Computed values

LaTi$_{11}$O$_{20}$ (P-1, triclinic) by r2SCAN+U → second-order elastic constant C$_{44}$ 75.3 GPa, second-order elastic constant C$_{55}$ 92.1 GPa, second-order elastic constant C$_{66}$ 84.7 GPa, second-order elastic constant C$_{14}$ -10.0 GPa, second-order elastic constant C$_{15}$ -6.6 GPa, second-order elastic constant C$_{16}$ -12.0 GPa
Sr4CaYCu4Co2O14 (C2/m) by r2SCAN+U → second-order elastic constant C$_{11}$ 212 GPa, second-order elastic constant C$_{12}$ 90.2 GPa, second-order elastic constant C$_{13}$ 76.1 GPa, second-order elastic constant C$_{22}$ 228 GPa, second-order elastic constant C$_{23}$ 72.8 GPa, second-order elastic constant C$_{33}$ 196 GPa
Ni$_{2}$AuZn$_{4}$ (I4/mmm, tetragonal) by r2SCAN meta-GGA (remark: elastically unstable) → second-order elastic constant C$_{11}$ 133 GPa, second-order elastic constant C$_{12}$ 147 GPa, second-order elastic constant C$_{13}$ 113 GPa, second-order elastic constant C$_{33}$ 165 GPa, second-order elastic constant C$_{44}$ 68.3 GPa, second-order elastic constant C$_{66}$ 81.5 GPa
SrMg9Zn3 (C2/m) by r2SCAN meta-GGA → second-order elastic constant C$_{46}$ -0.4 GPa